Calculated properties

Within GGA-PBEsol, randomly placed F atoms on Cu sites in Cu (Fm-3m) (5.8 per 100 lattice sites) (remark: many defects may have changed form on relaxing) is found to have a typical F–F NN distance of 2.55 angstrom, a typical nearest-neighbor distance from F to Cu of 2.17 angstrom and a typical Cu–Cu NN distance of 2.49 angstrom.